wurtzite CoO by r2SCAN+U → shear modulus of elasticity 35 GPa, elastic modulus 97 GPa [observed: CoO (Fm-3m): Young's modulus 170 GPa; CoO (rock salt, Fm-3m): shear modulus 72 GPa (single crystal, 300 K, Hill average from single-crystal constants, resonance)]
ThTaC2 [#62] by r²SCAN → shear modulus of elasticity 120 GPa, elastic modulus 302 GPa
RbLiMnTe2 [I-4m2] by r2SCAN+rVV10 → shear modulus of elasticity 13 GPa, elastic modulus 34 GPa
Cu3MgFe2O8 [#12] by r2SCAN+U → shear modulus of elasticity 69 GPa, elastic modulus 185 GPa
NaGe3P3 [#26] by r²SCAN → shear modulus of elasticity 20 GPa, elastic modulus 50 GPa
Mg2GaPN4 [#31] by r²SCAN → shear modulus of elasticity 90 GPa, elastic modulus 231 GPa
Sc3S4 [#65] by r²SCAN → shear modulus of elasticity 55 GPa, elastic modulus 134 GPa
TiVO4 [#109] by r2SCAN+U → shear modulus of elasticity 118 GPa, elastic modulus 307 GPa
spinel Y2CdS4 [#227] by r²SCAN → shear modulus of elasticity 24 GPa, elastic modulus 65 GPa
defect chalcopyrite MnGa2S4 by r2SCAN+rVV10 → shear modulus of elasticity 25 GPa, elastic modulus 63 GPa
TlLaS2 [#166] by r²SCAN → shear modulus of elasticity 23 GPa, elastic modulus 58 GPa
Ti4CN3 [#221] by r²SCAN → shear modulus of elasticity 211 GPa, elastic modulus 509 GPa